First-principles data

Task: estimate the r2SCAN + SOC result for electrons in Ag₂BeSe₄Sn [I4̄] (remark: The undoped crystal's own electrons and holes change the coefficient by 10 μV/K or more up to 10¹⁸ per cm³ at 900 K, and the second set's often at heavier doping and lower temperature too. Those values hang on the gap, and on giving electrons and holes the same relaxation time. r2SCAN usually makes a gap too narrow. HSE06 gives these bands a gap of 1.39 eV).
Answer: Seebeck coefficient S at T = 600 K and doping concentration 1e+18 cm⁻³ -332 uV/K, Seebeck coefficient S at T = 600 K and doping concentration 1e+19 cm⁻³ -156 uV/K and Seebeck coefficient S at T = 600 K and doping concentration 1e+20 cm⁻³ -76 uV/K

Task: estimate the r2SCAN + SOC result for holes in CaF₇Nb [P2₁/m].
Answer: Seebeck coefficient S at T = 600 K and doping concentration 1e+18 cm⁻³ 785 uV/K, Seebeck coefficient S at T = 600 K and doping concentration 1e+19 cm⁻³ 587 uV/K, Seebeck coefficient S at T = 600 K and doping concentration 1e+20 cm⁻³ 389 uV/K and Seebeck coefficient S at T = 600 K and doping concentration 1e+21 cm⁻³ 196 uV/K

Q: What does HSE06 + SOC give for holes in BaF₁₀Se₂ [C2/c]?
A: The Seebeck coefficient S at T = 600 K and doping concentration 1e+18 cm⁻³ is 799 uV/K, the Seebeck coefficient S at T = 600 K and doping concentration 1e+19 cm⁻³ is 601 uV/K, the Seebeck coefficient S at T = 600 K and doping concentration 1e+20 cm⁻³ is 402 uV/K and the Seebeck coefficient S at T = 600 K and doping concentration 1e+21 cm⁻³ is 201 uV/K.

Q: What does HSE06 + SOC give for electrons in bulk Janus 3R-MoSSe?
A: The Seebeck coefficient S at T = 600 K and doping concentration 1e+18 cm⁻³ is -721 uV/K, the Seebeck coefficient S at T = 600 K and doping concentration 1e+19 cm⁻³ is -523 uV/K, the Seebeck coefficient S at T = 600 K and doping concentration 1e+20 cm⁻³ is -327 uV/K and the Seebeck coefficient S at T = 600 K and doping concentration 1e+21 cm⁻³ is -146 uV/K.

Task: estimate the HSE06 + SOC result for electrons in B₃Be₂KO₇ [C2/c].
Answer: Seebeck coefficient S at T = 600 K and doping concentration 1e+18 cm⁻³ -513 uV/K, Seebeck coefficient S at T = 600 K and doping concentration 1e+19 cm⁻³ -316 uV/K and Seebeck coefficient S at T = 600 K and doping concentration 1e+20 cm⁻³ -138 uV/K

Task: estimate the HSE06 + SOC result for holes in Al₂O₉Sr₃W [P3̄m1].
Answer: Seebeck coefficient S at T = 600 K and doping concentration 1e+18 cm⁻³ 754 uV/K, Seebeck coefficient S at T = 600 K and doping concentration 1e+19 cm⁻³ 557 uV/K, Seebeck coefficient S at T = 600 K and doping concentration 1e+20 cm⁻³ 364 uV/K and Seebeck coefficient S at T = 600 K and doping concentration 1e+21 cm⁻³ 198 uV/K

Q: What does HSE06 + SOC give for electrons in Ba₈Bi₄O₁₇ [P1]?
A: The Seebeck coefficient S at T = 600 K and doping concentration 1e+18 cm⁻³ is -574 uV/K, the Seebeck coefficient S at T = 600 K and doping concentration 1e+19 cm⁻³ is -376 uV/K, the Seebeck coefficient S at T = 600 K and doping concentration 1e+20 cm⁻³ is -185 uV/K and the Seebeck coefficient S at T = 600 K and doping concentration 1e+21 cm⁻³ is -25 uV/K.

Q: What does r2SCAN + SOC give for holes in AsBiCa₂O₆ [Cmc2₁] (remark: The holes are so heavy that they may hop rather than move in bands, which the calculation assumes)?
A: The Seebeck coefficient S at T = 600 K and doping concentration 1e+18 cm⁻³ is 787 uV/K, the Seebeck coefficient S at T = 600 K and doping concentration 1e+19 cm⁻³ is 588 uV/K, the Seebeck coefficient S at T = 600 K and doping concentration 1e+20 cm⁻³ is 390 uV/K and the Seebeck coefficient S at T = 600 K and doping concentration 1e+21 cm⁻³ is 187 uV/K.

Task: estimate the HSE06 + SOC result for holes in AlGaO₄Zn [Imma].
Answer: Seebeck coefficient S at T = 600 K and doping concentration 1e+18 cm⁻³ 854 uV/K, Seebeck coefficient S at T = 600 K and doping concentration 1e+19 cm⁻³ 655 uV/K, Seebeck coefficient S at T = 600 K and doping concentration 1e+20 cm⁻³ 457 uV/K and Seebeck coefficient S at T = 600 K and doping concentration 1e+21 cm⁻³ 263 uV/K

Q: What does r2SCAN + SOC give for electrons in P₂S₆Sr₂ [P2₁/c]?
A: The Seebeck coefficient S at T = 600 K and doping concentration 1e+18 cm⁻³ is -688 uV/K, the Seebeck coefficient S at T = 600 K and doping concentration 1e+19 cm⁻³ is -490 uV/K, the Seebeck coefficient S at T = 600 K and doping concentration 1e+20 cm⁻³ is -295 uV/K and the Seebeck coefficient S at T = 600 K and doping concentration 1e+21 cm⁻³ is -122 uV/K.

Task: estimate the r2SCAN + SOC result for holes in cubic perovskite AlLaO₃.
Answer: Seebeck coefficient S at T = 600 K and doping concentration 1e+18 cm⁻³ 828 uV/K, Seebeck coefficient S at T = 600 K and doping concentration 1e+19 cm⁻³ 630 uV/K, Seebeck coefficient S at T = 600 K and doping concentration 1e+20 cm⁻³ 432 uV/K and Seebeck coefficient S at T = 600 K and doping concentration 1e+21 cm⁻³ 240 uV/K

Task: estimate the r2SCAN + SOC result for holes in half-Heusler NiSbTb [F4̄3m] (remark: The undoped crystal's own electrons and holes change the coefficient by 10 μV/K or more up to 10¹⁹ per cm³ at 600 K and up to 10²⁰ at 900 K, and the second set's often at heavier doping and lower temperature too. Those values hang on the gap, and on giving electrons and holes the same relaxation time. In the DFT code and without spin-orbit coupling, HSE06 gives these bands a gap of 0.47 eV).
Answer: Seebeck coefficient S at T = 600 K and doping concentration 1e+18 cm⁻³ 153 uV/K, Seebeck coefficient S at T = 600 K and doping concentration 1e+19 cm⁻³ 349 uV/K, Seebeck coefficient S at T = 600 K and doping concentration 1e+20 cm⁻³ 199 uV/K and Seebeck coefficient S at T = 600 K and doping concentration 1e+21 cm⁻³ 67 uV/K

Q: What does HSE06 + SOC give for holes in C₁₀H₁₀LiNO₃ [C2] (remark: The holes are so heavy that they may hop rather than move in bands, which the calculation assumes)?
A: The Seebeck coefficient S at T = 600 K and doping concentration 1e+18 cm⁻³ is 722 uV/K, the Seebeck coefficient S at T = 600 K and doping concentration 1e+19 cm⁻³ is 524 uV/K, the Seebeck coefficient S at T = 600 K and doping concentration 1e+20 cm⁻³ is 325 uV/K and the Seebeck coefficient S at T = 600 K and doping concentration 1e+21 cm⁻³ is 127 uV/K.

Task: estimate the HSE06 + SOC result for holes in CsF₃Sn [Pnma].
Answer: Seebeck coefficient S at T = 600 K and doping concentration 1e+18 cm⁻³ 723 uV/K, Seebeck coefficient S at T = 600 K and doping concentration 1e+19 cm⁻³ 525 uV/K, Seebeck coefficient S at T = 600 K and doping concentration 1e+20 cm⁻³ 328 uV/K and Seebeck coefficient S at T = 600 K and doping concentration 1e+21 cm⁻³ 142 uV/K

Task: estimate the r2SCAN + SOC result for electrons in ordered Ba₀.₅Sr₀.₅O₂ [C2/m].
Answer: Seebeck coefficient S at T = 600 K and doping concentration 1e+18 cm⁻³ -724 uV/K, Seebeck coefficient S at T = 600 K and doping concentration 1e+19 cm⁻³ -526 uV/K, Seebeck coefficient S at T = 600 K and doping concentration 1e+20 cm⁻³ -329 uV/K and Seebeck coefficient S at T = 600 K and doping concentration 1e+21 cm⁻³ -143 uV/K

Task: estimate the r2SCAN + SOC result for holes in O₆PbSe₂ [P2₁/c].
Answer: Seebeck coefficient S at T = 600 K and doping concentration 1e+18 cm⁻³ 712 uV/K, Seebeck coefficient S at T = 600 K and doping concentration 1e+19 cm⁻³ 514 uV/K, Seebeck coefficient S at T = 600 K and doping concentration 1e+20 cm⁻³ 317 uV/K and Seebeck coefficient S at T = 600 K and doping concentration 1e+21 cm⁻³ 135 uV/K

Q: What does HSE06 + SOC give for holes in Ir₅Sb₅Ta₄ [I4̄]?
A: The Seebeck coefficient S at T = 600 K and doping concentration 1e+18 cm⁻³ is 693 uV/K, the Seebeck coefficient S at T = 600 K and doping concentration 1e+19 cm⁻³ is 495 uV/K, the Seebeck coefficient S at T = 600 K and doping concentration 1e+20 cm⁻³ is 298 uV/K and the Seebeck coefficient S at T = 600 K and doping concentration 1e+21 cm⁻³ is 118 uV/K.

Task: estimate the HSE06 + SOC result for electrons in Lu₂O₇Ti₂ [C2/m] (remark: The electrons are so heavy that they may hop rather than move in bands, which the calculation assumes).
Answer: Seebeck coefficient S at T = 600 K and doping concentration 1e+18 cm⁻³ -847 uV/K, Seebeck coefficient S at T = 600 K and doping concentration 1e+19 cm⁻³ -648 uV/K, Seebeck coefficient S at T = 600 K and doping concentration 1e+20 cm⁻³ -450 uV/K and Seebeck coefficient S at T = 600 K and doping concentration 1e+21 cm⁻³ -252 uV/K

Q: What does r2SCAN + SOC give for electrons in CrVO4-type O₄PTl?
A: The Seebeck coefficient S at T = 600 K and doping concentration 1e+18 cm⁻³ is -444 uV/K, the Seebeck coefficient S at T = 600 K and doping concentration 1e+19 cm⁻³ is -251 uV/K and the Seebeck coefficient S at T = 600 K and doping concentration 1e+20 cm⁻³ is -92 uV/K.

Q: What does HSE06 + SOC give for holes in CuN₇P₄ [Pmn2₁]?
A: The Seebeck coefficient S at T = 600 K and doping concentration 1e+18 cm⁻³ is 767 uV/K, the Seebeck coefficient S at T = 600 K and doping concentration 1e+19 cm⁻³ is 568 uV/K, the Seebeck coefficient S at T = 600 K and doping concentration 1e+20 cm⁻³ is 370 uV/K and the Seebeck coefficient S at T = 600 K and doping concentration 1e+21 cm⁻³ is 170 uV/K.

Task: estimate the HSE06 + SOC result for holes in triclinic Na₄P₄O₁₂·4H₂O (remark: The holes are so heavy that they may hop rather than move in bands, which the calculation assumes).
Answer: Seebeck coefficient S at T = 600 K and doping concentration 1e+18 cm⁻³ 783 uV/K, Seebeck coefficient S at T = 600 K and doping concentration 1e+19 cm⁻³ 585 uV/K, Seebeck coefficient S at T = 600 K and doping concentration 1e+20 cm⁻³ 386 uV/K and Seebeck coefficient S at T = 600 K and doping concentration 1e+21 cm⁻³ 186 uV/K

Q: What does HSE06 + SOC give for electrons in N₆ScY₅ [C2/m]?
A: The Seebeck coefficient S at T = 600 K and doping concentration 1e+18 cm⁻³ is -535 uV/K, the Seebeck coefficient S at T = 600 K and doping concentration 1e+19 cm⁻³ is -338 uV/K, the Seebeck coefficient S at T = 600 K and doping concentration 1e+20 cm⁻³ is -156 uV/K and the Seebeck coefficient S at T = 600 K and doping concentration 1e+21 cm⁻³ is -42 uV/K.

Task: estimate the r2SCAN + SOC result for holes in AgBaLaS₂Te [Cmcm].
Answer: Seebeck coefficient S at T = 600 K and doping concentration 1e+18 cm⁻³ 611 uV/K, Seebeck coefficient S at T = 600 K and doping concentration 1e+19 cm⁻³ 412 uV/K, Seebeck coefficient S at T = 600 K and doping concentration 1e+20 cm⁻³ 216 uV/K and Seebeck coefficient S at T = 600 K and doping concentration 1e+21 cm⁻³ 55 uV/K

Q: What does r2SCAN + SOC give for holes in MgCd2Se2S [Cmc21]?
A: The Seebeck coefficient S at T = 600 K and doping concentration 1e+18 cm⁻³ is 660 uV/K, the Seebeck coefficient S at T = 600 K and doping concentration 1e+19 cm⁻³ is 462 uV/K, the Seebeck coefficient S at T = 600 K and doping concentration 1e+20 cm⁻³ is 270 uV/K and the Seebeck coefficient S at T = 600 K and doping concentration 1e+21 cm⁻³ is 112 uV/K.